According to MACE-MPA-0 (machine-learned potential), barium metasilicate (BaSiO₃) (Amm2, orthorhombic) has a shear modulus (Hill average) of 49.97 GPa, a Young's modulus (Hill average) of 124.5 GPa, a Poisson's ratio (Hill average) of 0.246, a longitudinal speed of sound in a polycrystal of 5.401 km/s, a transverse speed of sound in a polycrystal of 3.136 km/s and an elastic Debye temperature of 430.4 K.

According to PET-OMAD-S (machine-learned potential), MoGeO4 (I-4m2) has a shear modulus (Hill average) of 44.05 GPa, a Young's modulus (Hill average) of 120.9 GPa, an elastic constant C11 of 233.5 GPa, an elastic constant C12 of 116.8 GPa, an elastic constant C13 of 121.3 GPa and an elastic constant C33 of 233.0 GPa.

According to SevenNet-0 (machine-learned potential), ordered Mg₂Ge₀.₅Si₀.₅O₄ (P3m1, trigonal) has a shear modulus (Hill average) of 55.48 GPa, a Young's modulus (Hill average) of 141.8 GPa, an elastic constant C11 of 150.7 GPa, an elastic constant C12 of 71.18 GPa, an elastic constant C13 of 61.15 GPa and an elastic constant C33 of 304.8 GPa.

According to GGA-PBEsol, lanthanum lutetium oxide (LaLuO₃) (P3m1, trigonal) has a shear modulus (Hill average) of 32.22 GPa, a Young's modulus (Hill average) of 89.57 GPa, an elastic constant C11 of 224.8 GPa, an elastic constant C12 of 153.2 GPa and an elastic constant C13 of 90.56 GPa.